DFT results

Crystal  Space group  System  Functional  Remark  Result
orthorhombic Al$_2$Ti  Cmmm  random distribution of Ti on the Al sublattice, 6.2 defects per 100 lattice sites, i.e. 9% of the Al sublattice  PBEsol  -  shortest distance from Ti to the nearest Ti 2.68 Å; shortest distance from Ti to the nearest Al 2.69 Å; shortest distance from Al to the nearest Al 2.69 Å
HfN  Fm-3m  randomly placed Ti atoms on Hf sites, 2.9 per 100 lattice sites, or 6% of the Hf sites  PBEsol  -  shortest distance from Ti to the nearest Ti 3.07 Å; shortest distance from Ti to the nearest Hf 3.09 Å; shortest distance from Ti to the nearest N 2.18 Å; shortest distance from Hf to the nearest Hf 3.11 Å; shortest distance from Hf to the nearest N 2.19 Å; shortest distance from N to the nearest N 3.10 Å
TiSi$_2$ (amorphous)  -  generated by melt quenching  PBEsol  a learned potential made the glass  shortest distance from Ti to the nearest Ti 2.66 Å; shortest distance from Ti to the nearest Si 2.40 Å; shortest distance from Si to the nearest Si 2.29 Å
tetragonal Al$_3$Ti  I4/mmm  vacancies created by randomly removing Al atoms, D0_22 phase, defects on 4% of Al sites, or 3.1 per 100 total sites  PBEsol  -  shortest distance from Ti to the nearest Ti 3.75 Å; shortest distance from Ti to the nearest Al 2.66 Å; shortest distance from Al to the nearest Al 2.67 Å